DFT results

When CeAl4 (I4/mmm) is measured, the density is 4.253 g/cm³ (tetragonal, X-ray density). Within PBEsol, CeAl4 (I4/mmm, #139) is found to have a density of 4.15 g/cm³, an energy above competing phases of 55 meV/atom and a states at Fermi level of 1.35 per eV per atom.
A (010)-oriented surface of Sc4Se3SCl4 (P2/c, #13) was studied in r2SCAN+D4, where its ionization potential equals 6.5 eV.
NaV2O4F (Pmmn, #59) was studied in HSE06, where its largest atomic moment equals 0.69 μB, its magnetisation equals 0.00 T and its lead of parallel spins over the best other order equals -12 meV per magnetic atom.
Zn3Al2Ge3P8 (I-43m) was studied in r2SCAN+rVV10, where its volume equals 20 Å³/atom.
Cu5Sb2 (R-3m, #166) was studied in r²SCAN, where its bulk modulus equals 38 GPa.
Within r²SCAN, ScHfSi (P4/nmm, #129) is found to have a formation energy of -0.6 eV/atom.
Within HSE06, GeS2 (I-43m, #217) is found to have a calculated least direct gap of 3.73 eV.
Within G0W0 from r2SCAN (with r2SCAN's spin-orbit coupling added), Ag2Hg2SiSeS4 (P1) is found to have a calculated least direct gap by G0W0 with spin-orbit coupling of 1.55 eV and a calculated excess of the least direct gap over the band gap by G0W0 with spin-orbit coupling of 0.15 eV.